formula, case, theory, remark, interatomic distance from cobalt to the carbon atom of the leaving ligand in the reactant [angstrom], Σ(Wiberg-Mayer bond orders) to the leaving ligand, relaxed bond stiffness (inverse compliance) of the bond being cleaved [N/m], Bader fragment charge of the leaving ligand before dissociation [e], electronic dissociation energy to frozen fragments [kJ/mol]
gas-phase reaction CoCp(CO)(N2) → CoCp(N2) + CO, -, PBE0-D3(BJ), a ground state's spin is unsure, 1.730, 0.99, 339, -0.21, 146
gas-phase reaction Co(CO)2(NO)(CNMe) → Co(CO)2(NO) + CNMe, CNMe: methyl isocyanide, PBE0-D3(BJ), -, 1.855, 0.52, 191, 0.01, 179
gas-phase reaction Co(CO)3(NO) → Co(CO)2(NO) + CO, -, PBE0-D3(BJ), -, 1.803, 0.65, 228, -0.13, 171
gas-phase reaction CoEt(CO)4 → CoEt(CO)3 + CO, -, PBE0-D3(BJ), -, 1.779, 0.65, 251, -0.12, 180